Simulation summary

Crystal & Symmetry & Case & experiment & Functional & Result \\
\hline
cubic Rh1 Sn1 V1 & F-43m, #216 & - & - & r2SCAN & mass density 8.32 g/cm3; decomposition energy (negative if stable) 69 meV/atom; energy of cohesion 4.80 eV/atom \\
orthorhombic carnegieite NaAlSiO$_4$ & - & - & NaAlSiO4 (nepheline, P63): density = 2.623 g/cm³ (293 K) & r2SCAN & mass density 2.57 g/cm3; decomposition energy (negative if stable) 19 meV/atom; energy of cohesion 5.91 eV/atom \\
orthorhombic Gd4 Ni4 Si7 & Cmcm, #63 & - & - & r2SCAN & mass density 6.98 g/cm3; decomposition energy (negative if stable) 16 meV/atom; energy of cohesion 5.33 eV/atom; total density of states (TDOS) at E$_F$ 0.40 per eV per atom \\
rhombohedral F3 Na1 Sn1 & R3m, #160 & - & - & r2SCAN & mass density 3.75 g/cm3; decomposition energy (negative if stable) 27 meV/atom; energy of cohesion 4.03 eV/atom \\
Tl3Ag5Te4 & R3m & - & - & PBE & mass density 7.97 g/cm3; decomposition energy (negative if stable) 49 meV/atom; energy of cohesion 2.49 eV/atom; total density of states (TDOS) at E$_F$ 0.07 per eV per atom \\
GeAsH & P213 & - & - & r2SCAN+rVV10 & mass density 4.60 g/cm3; decomposition energy (negative if stable) 98 meV/atom; energy of cohesion 3.09 eV/atom \\
cubic Fe1 Os1 V2 & Fm-3m, #225 & - & - & r2SCAN & mass density 11.15 g/cm3; energy of cohesion 5.78 eV/atom; total density of states (TDOS) at E$_F$ 0.456 per eV per atom \\
MnFeOF3 & P-421m & - & - & r2SCAN+U & mass density 4.27 g/cm3 \\
monoclinic Be2 N3 Tc1 & Cm, #8 & non-spin-polarized & - & r2SCAN & mass density 4.94 g/cm3; energy of cohesion 5.28 eV/atom; total density of states (TDOS) at E$_F$ 0.266 per eV per atom \\
BaIrSi & P4/nmm & - & - & optB86b-vdW & mass density 7.36 g/cm3; total density of states (TDOS) at E$_F$ 0.77 per eV per atom \\
cubic Cl6 Ni1 Tc1 & Fm-3m, #225 & - & - & r2SCAN+rVV10 & mass density 2.89 g/cm3; decomposition energy (negative if stable) 272 meV/atom; energy of cohesion 3.23 eV/atom \\
AlTa3O8 & Cmmm & - & - & r2SCAN & mass density 8.80 g/cm3; decomposition energy (negative if stable) 38 meV/atom; energy of cohesion 7.19 eV/atom \\
PbI2 & Cmmm & - & PbI2 (2H, P-3m1): density = 6.16 g/cm³; PbI2 (P-3m1): cohesive energy = 139.7 kcal/mol & PBE & mass density 5.37 g/cm3; decomposition energy (negative if stable) 115 meV/atom; energy of cohesion 2.41 eV/atom \\
monoclinic H2 O2 Pb1 & Cc, #9 & - & H2 O2 Pb1 (phase not stated): density = 5.69 g/cm³ & r2SCAN+rVV10 & mass density 6.85 g/cm3; energy of cohesion 3.79 eV/atom \\
monoclinic Co2 Cs8 I3 Se6 & Cm, #8 & - & - & r2SCAN+rVV10 & mass density 4.40 g/cm3; decomposition energy (negative if stable) 68 meV/atom; energy of cohesion 3.12 eV/atom \\
PbBiO2F & P3m1 & - & - & rev-vdW-DF2 & mass density 9.05 g/cm3; decomposition energy (negative if stable) 9 meV/atom \\
orthorhombic N5 Ti4 & Cmcm, #63 & - & - & r2SCAN & mass density 4.94 g/cm3; energy of cohesion 6.45 eV/atom; total density of states (TDOS) at E$_F$ 0.24 per eV per atom \\
tetragonal Be8 Mn4 Sc1 & I4/mmm, #139 & - & - & r2SCAN & mass density 4.18 g/cm3; energy of cohesion 3.79 eV/atom; total density of states (TDOS) at E$_F$ 0.498 per eV per atom \\
hexagonal Be3 Ni1 & P6$_3$/mmc, #194 & non-spin-polarized & - & r2SCAN & mass density 4.26 g/cm3; energy of cohesion 4.29 eV/atom; total density of states (TDOS) at E$_F$ 0.29 per eV per atom \\
orthorhombic H2 O4 U1 & Cmce, #64 & - & density = 6.73 g/cm³ (α) & r2SCAN+rVV10 & mass density 6.87 g/cm3; decomposition energy (negative if stable) -8 meV/atom; energy of cohesion 5.47 eV/atom \\
orthorhombic Er1 Pd1 Sn1 & Pnma, #62 & - & - & PBE & mass density 9.90 g/cm3; decomposition energy (negative if stable) 20 meV/atom; total density of states (TDOS) at E$_F$ 0.45 per eV per atom \\
orthorhombic Mn2 N3 P1 & Cmc2$_1$, #36 & - & - & r2SCAN+rVV10 & mass density 4.65 g/cm3; decomposition energy (negative if stable) -139 meV/atom; energy of cohesion 4.87 eV/atom \\
tetragonal Ba1 Ga2 Te4 & P4/nbm, #125 & - & - & r2SCAN+rVV10 & mass density 5.38 g/cm3; decomposition energy (negative if stable) -48 meV/atom; energy of cohesion 3.55 eV/atom \\
rhombohedral Ga1 O6 Sb1 Sr2 & R-3, #148 & - & Ga1 O6 Sb1 Sr2 (tetragonal, I4/m): density = 6.22 g/cm³ & r2SCAN & mass density 6.30 g/cm3; decomposition energy (negative if stable) -13 meV/atom; energy of cohesion 5.07 eV/atom \\